Simulation summary

[r2SCAN+rVV10] monoclinic As2Te3, Y dopant on an As site (Y(As)), 4i site, CN = 3 (Te), mean d = 2.67 Å: distance from the Y atom to its nearest neighbour, Te (charge 0) = 3.03 Å, displacement of the Y atom from the lattice site (charge 0) = 0.85 Å
[DD-RSH-CAM] α-GeTe in No. 160, Y dopant on a Ge site (Y(Ge)): distance from the Y atom to its nearest neighbour, Te (charge +1) = 3.05 Å, displacement of the Y atom from the lattice site (charge +1) = 0.33 Å